We ran r2SCAN on KGdTe4 (P4/nbm) and found that its maximum local spin moment is 7.095 Bohr magnetons.
We ran r2SCAN+D3(BJ) on monoclinic C₆H₉N₃S₂ (P2₁) (+2.4% biaxial strain in (001), no Poisson relaxation) and found that its electron band mass is 2.84 m_0.
We ran PBEsol on V4CrFe3 (P4/mmm) and found that its net spin moment is 0.17 μB per atom.
When tetragonal Al₅IrNi₃Pt (P4mm) (+2.4% isotropic strain within the (001) plane) is calculated with rSCAN, the computed band gap is 0.00 eV.
We ran HSE06 on VRuIrSi3 (Pmm2) (remark: doubtful: it includes the strain energy of another functional's geometry) and found that its formation energy per atom is -0.53 eV atom⁻¹.
When trigonal CoMn (P3m1) is calculated with MEAM (force field), the volume per atom is 11.6 Å3/atom.
We ran HSE06 on triclinic GeO₈Pb₅ (P1̄) and found that its computed band gap is 3.31 eV.
We ran PET-MAD-S 1.6+D3(BJ) (machine-learned potential) on orthorhombic Ba₃O₉Ti₂Zr (Pmm2) (pressure: 3 GPa) and found that its volume per atom is 13.2 Å3/atom.
When LiNbCoAl (P-43m) is calculated with r2SCAN, the volume per atom is 13.4 Å3/atom.
When tetragonal FLaO₃Sr₂ (P4/nmm) is calculated with SevenNet-0+D3(BJ) (machine-learned potential) (remark: without LO-TO splitting), the highest-frequency Γ mode without LO–TO splitting is 552 1/cm.
We ran HSE06 on monoclinic H₂LaLuO₂S₂ (Pm) and found that its computed band gap is 3.78 eV.
We ran HSE06 on Cr4Cd2CAs (P-3m1) (remark: not the ground state; doubtful) and found that its computed band gap is 0.00 eV.